Simulation summary

When a (110)-oriented Co<sub>4</sub>CuAl<sub>5</sub> surface (space group #123) (8.0 Å film) is calculated with HSE12s, the theoretical VBM–CBM gap is 0.00 eV.
When a neutral vacancy on the H sublattice (site 1 of 2) in K<sub>4</sub>H<sub>3</sub>Cl (space group #65) (48-atom cell) is calculated with r2SCAN+rVV10, the theoretical largest energy gap near the Fermi level is 2.272 eV and the theoretical occupied-unoccupied gap is 1.164 eV.